Li5 O4 Y1 in P2/m
functional: r2SCAN shifted to the HSE06 gap
n(589 nm) at 25° from c: 1.75
refractive index n along [010] at λ = 589 nm: 1.76
refractive index at 589 nm for light polarized at 27° to a: 1.77

C₆H₄CuN₄O₂ in P2₁2₁2₁
functional: r2SCAN+rVV10 shifted to the HSE06 gap
n (E ∥ a, λ = 589 nm): 1.82
refractive index n along [010] at λ = 589 nm: 1.66
refractive index for 589 nm light polarised parallel to the c-axis: 2.18

Ca1 Cr2 O8 Sr1 in I4̄m2
functional: r2SCAN shifted to the HSE06 gap
n(E ⊥ c) at 589 nm: 2.05
refractive index for 589 nm light polarised parallel to the c-axis: 2.17

Mn1 O6 Po2 in P2₁/c
functional: r2SCAN+U shifted to the HSE06 gap
n(589 nm) at 15° from c: 2.38
refractive index n along [010] at λ = 589 nm: 2.45
refractive index at 589 nm for light polarized at 19° to a: 2.53

Ba1 O9 Sn3 Sr2 in C2
functional: r2SCAN shifted to the HSE06 gap
n(589 nm) at 13° from c: 1.99
refractive index at 589 nm for light polarized at 13° to a: 1.99
refractive index n along [010] at λ = 589 nm: 2.00

Bi1 O8 Pa1 Si2 in I4̄m2
functional: r2SCAN shifted to the HSE06 gap
n(E ⊥ c) at 589 nm: 2.06
refractive index for 589 nm light polarised parallel to the c-axis: 2.11

Cr2 F8 Mo1 Na1 in C2/m
functional: r2SCAN+U shifted to the HSE06 gap
refractive index n along [010] at λ = 589 nm: 1.54
n (E ∥ a, λ = 589 nm): 1.55
RI (λ = 589 nm, ⊥ ab plane): 1.57

Ga2 Na2 Te3 in C2/m
functional: r2SCAN+rVV10 shifted to the HSE06 gap
n(589 nm) at 5° from c: 3.12
refractive index n along [010] at λ = 589 nm: 3.15
RI at 589 nm (almost normal to the bc plane): 3.15

TlAlF₄ (thallium tetrafluoroaluminate) in C2/c
functional: r2SCAN shifted to the HSE06 gap
refractive index at 589 nm normal to the bc plane: 1.67
refractive index n along [010] at λ = 589 nm: 1.74
refractive index for 589 nm light polarised parallel to the c-axis: 1.75

Se4 Te1 Zr1 in C2/m
functional: r2SCAN+rVV10 shifted to the HSE06 gap
n(589 nm) at 9° from c: 4.39
RI at 589 nm (almost normal to the bc plane): 3.97
refractive index n along [010] at λ = 589 nm: 5.43

Ag1 Al1 S4 Sn1 in I4̄
functional: r2SCAN shifted to the HSE06 gap
n(E ⊥ c) at 589 nm: 2.53
refractive index for 589 nm light polarised parallel to the c-axis: 2.48

NaICl₄ (sodium tetrachloroiodate) in C2/c
functional: r2SCAN+rVV10 shifted to the HSE06 gap
n(589 nm) at 17° from c: 1.59
refractive index at 589 nm for light polarized at 11° to a: 2.31
refractive index n along [010] at λ = 589 nm: 2.32

NaBiP4O12 in P21/c
functional: r2SCAN shifted to the HSE06 gap+SOC
refractive index n along [010] at λ = 589 nm: 1.70
refractive index at 589 nm for light polarized at 4° to a: 1.72
n(589 nm) nearly ⊥ ab: 1.75

C₆H₆BBrO₂ (bromophenylboronic acid) in P1̄
functional: r2SCAN+rVV10 shifted to the HSE06 gap
refractive index at 589 nm for light polarized at 47° to a: 1.55
n(589 nm) at 40° from c: 1.89
refractive index for 589 nm light polarised at an angle of 45° to the b-axis: 1.99

Na2NiBr4 in Cmmm
functional: r2SCAN+U+rVV10 shifted to the HSE06 gap
n (E ∥ a, λ = 589 nm): 1.81
refractive index n along [010] at λ = 589 nm: 1.83
refractive index for 589 nm light polarised parallel to the c-axis: 1.86

Ba1 H6 Zn2 in C2/m
functional: r2SCAN shifted to the HSE06 gap
n(589 nm) at 14° from c: 2.07
refractive index at 589 nm for light polarized at 22° to a: 2.13
refractive index n along [010] at λ = 589 nm: 2.17

As2 Cs4 Ni1 in R3̄m
functional: r2SCAN+rVV10 shifted to the HSE06 gap
n(E ⊥ c) at 589 nm: 2.11
refractive index for 589 nm light polarised parallel to the c-axis: 4.89

Cr1 In1 Se4 Zn1 in Imma
functional: r2SCAN shifted to the HSE06 gap
n (E ∥ a, λ = 589 nm): 3.57
refractive index n along [010] at λ = 589 nm: 3.53
refractive index for 589 nm light polarised parallel to the c-axis: 3.54

Cs4 O4 Po1 in P1̄
functional: r2SCAN+rVV10 shifted to the HSE06 gap
n(589 nm) at 52° from c: 1.94
refractive index at 589 nm for light polarized at 55° to a: 2.00
refractive index for 589 nm light polarised at an angle of 30° to the b-axis: 2.04

ordered Mg₀.₅Zn₀.₅S in Pmn2₁
functional: r2SCAN shifted to the HSE06 gap
n (E ∥ a, λ = 589 nm): 2.19
refractive index n along [010] at λ = 589 nm: 2.18
refractive index for 589 nm light polarised parallel to the c-axis: 2.20

Nd2 O6 Te1 in P2₁2₁2₁
functional: r2SCAN shifted to the HSE06 gap
n (E ∥ a, λ = 589 nm): 1.94
refractive index n along [010] at λ = 589 nm: 1.92
refractive index for 589 nm light polarised parallel to the c-axis: 1.94

C₁₂H₁₃N₃O₆ in P2₁
functional: r2SCAN+rVV10 shifted to the HSE06 gap
refractive index at 589 nm for light polarized at 38° to a: 1.73
refractive index n along [010] at λ = 589 nm: 1.78
n(589 nm) at 51° from c: 2.04

AgF (silver monofluoride) in P6₃/mcm
functional: r2SCAN shifted to the HSE06 gap
n(E ⊥ c) at 589 nm: 2.69
refractive index for 589 nm light polarised parallel to the c-axis: 2.13
experiment: AgF (phase not stated): refractive index = 1.73 (extrapolated to infinite wavelength), refractive index = 1.73 (long-wavelength limit, n infinity)

Ge (germanium) in P4₂/mnm
functional: r2SCAN shifted to the HSE06 gap
n(E ⊥ c) at 589 nm: 5.18
refractive index for 589 nm light polarised parallel to the c-axis: 5.04
experiment: Ge (Fd-3m): refractive index = 4 (rounded); Ge (amorphous): refractive index = 4 (long-wavelength limit)